r2SCAN with HSE06 band edges run on chalcopyrite InGaP2 (space group I-42d), Ga on In's site, in the growth that favours it most finished: formation energy with Fermi level at valence band top (charge 0) = 0.11 eV
HSE06 hybrid DFT run on BeTe0.492Se0.508 (space group F-43m), substitutionally disordered alloy finished: calculated band gap = 2.86 eV
r2SCAN with HSE06 band edges run on Cd2GeSiP4 (space group I-4), O on P's site finished: emission width at 300 K (electron capture at charge 0) = 0.40 eV
r2SCAN meta-GGA run on rhombohedral ZnCr3(SO4)6 (01-12) (space group R3), terminated by O over half a layer of O and O and, on the other side, terminated by half a layer of O over O finished: mean surface energy = 0.51 J/m², mean tensile surface stress averaged over directions = 0.8 N/m